First-principles data

underdense amorphous InGaZnO4 of density 5.24 g/cm³, Ga atom (bonded to 4 O; 3.25 Å from the defect) at an O vacancy (charge 0; the missing O was bonded to 2 Ga and 1 Zn; nearest metals Ga at 1.6 Å, Ga at 1.7 Å, Zn at 2.6 Å, Ga at 3.3 Å and Zn at 3.5 Å) by r2SCAN (remark: not checked against measurements; a learned potential made the glass; with the core hole its sign may differ) -> initial-state Ga 1s binding energy relative to the average for gallium in the defect-free film 0.33 eV, initial-state Ga 1s core-level binding energy shift relative to the same atom in the defect-free structure 0.04 eV